First-principles data

Task: estimate the r2SCAN+rVV10 result for Bi₃ScSe₆ [P2₁/m, no. 11].
Answer: modulus of rigidity (G) 11 GPa and Young's modulus 29 GPa

Q: What does r²SCAN give for BaAg₃Ga₂ [Cmcm, no. 63]?
A: The modulus of rigidity (G) is 21 GPa and the Young's modulus is 57 GPa.

Task: estimate the r2SCAN+rVV10 result for Ca₁₆Mg₇CrBi₁₆ [P1, no. 1].
Answer: modulus of rigidity (G) 21 GPa and Young's modulus 53 GPa

Task: estimate the r²SCAN result for In₆IrO₁₂ [R3̄, no. 148].
Answer: modulus of rigidity (G) 63 GPa and Young's modulus 169 GPa

Q: What does r²SCAN give for tricalcium uranate [R3̄, no. 148]?
A: The modulus of rigidity (G) is 43 GPa and the Young's modulus is 114 GPa.

Q: What does r2SCAN+rVV10 give for Sr2CaF6 [P-3m1]?
A: The modulus of rigidity (G) is 37 GPa and the Young's modulus is 97 GPa.

Task: estimate the r²SCAN result for MgHf₃O [Cmcm, no. 63].
Answer: modulus of rigidity (G) 79 GPa and Young's modulus 194 GPa

Q: What does r²SCAN give for Pr₂Sn₃Bi [Amm2, no. 38]?
A: The modulus of rigidity (G) is 37 GPa and the Young's modulus is 91 GPa.

Q: What does r²SCAN give for Y₂CoSi₂ [C2/m, no. 12]?
A: The modulus of rigidity (G) is 70 GPa and the Young's modulus is 169 GPa.

Q: What does r²SCAN give for YScO₂ [R3̄m, no. 166]?
A: The modulus of rigidity (G) is 57 GPa and the Young's modulus is 148 GPa.

Task: estimate the r²SCAN result for Li₅Ni₂CuN₃ [Amm2, no. 38].
Answer: modulus of rigidity (G) 49 GPa and Young's modulus 121 GPa

Q: What does r2SCAN+rVV10 give for Sr₂PdBe [R3m, no. 160]?
A: The modulus of rigidity (G) is 10 GPa and the Young's modulus is 27 GPa.

Task: estimate the r²SCAN result for LiSr₂ReN₄ [P2₁/m, no. 11].
Answer: modulus of rigidity (G) 45 GPa and Young's modulus 114 GPa

Q: What does r²SCAN give for Ta11MoSi24 [C2]?
A: The modulus of rigidity (G) is 157 GPa and the Young's modulus is 372 GPa.

Task: estimate the r²SCAN result for La3Bi2S [P-3m1].
Answer: modulus of rigidity (G) 33 GPa and Young's modulus 84 GPa

Q: What does r²SCAN give for holmium niobate [C2/c, no. 15]?
A: The modulus of rigidity (G) is 66 GPa and the Young's modulus is 173 GPa.